* adsorbed SiF2 on Mo(321): RPBE//rev-vdW-DF2 (remark: the same calculation in rev-vdW-DF2 missed its lab check on binding energies) free energy of adsorption with harmonic vibrational contributions at 200 °C and 10 Pa -1.10 eV, free energy of adsorption with harmonic vibrational contributions at 300 °C and 10 Pa -0.84 eV, free energy of adsorption with harmonic vibrational contributions at 400 °C and 10 Pa -0.59 eV